{"compound": "monoclinic ordered Fr2Se0.5S2.5", "space_group": "#8", "method": "DFT (r2SCAN)", "mean distance from Se to its nearest neighbour [Å]": 2.230, "mean distance from S to its nearest neighbour [Å]": 2.145}
{"compound": "triclinic Ba2CaB2Se4S2", "space_group": "#2", "method": "hybrid DFT (HSE06)", "mean distance from Se to its nearest neighbour [Å]": 1.951}
{"compound": "monoclinic CsNa2SbSeS3", "space_group": "#8", "method": "DFT (r2SCAN)", "mean distance from Se to its nearest neighbour [Å]": 2.483, "mean distance from S to its nearest neighbour [Å]": 2.345}
{"compound": "triclinic AgGaP2Se5S", "space_group": "#1", "method": "r2SCAN+D3(BJ)", "mean distance from Se to its nearest neighbour [Å]": 2.199}